DFT results

hexagonal Zr4AuSnC2 [P-6m2, #187] / r2SCAN / field gradient Vzz (C): 0.10 ×10²¹ V/m²
orthorhombic Nb6Cr5Mn [Immm, #71] / r2SCAN / Curie temperature: 418 K / magnon bandwidth: 594 meV